r2SCAN on r2SCAN+rVV10 geometries gives a C atom (bonded to H, 2 C and Zr; one of 5 alike) of intact adsorbed ZrCp(NMe2)3 on amorphous HfO2 with 6.7 OH groups/nm² (coverage 0.84 per nm²) (remark: one small patch, and a learned potential made the glass; a bond of the surface opens) a Q_Bader of C (ground state) of -0.20 e, a Bader charge on core-ionised C, counting the hole's positive charge of -1.29 e, a Bader electrons gained by the adsorbate upon core-hole creation (overestimates the charge transfer) of 0.09 and a range (max − min) of C 1s shifts over like atoms in the initial-state approximation of 0.11 eV.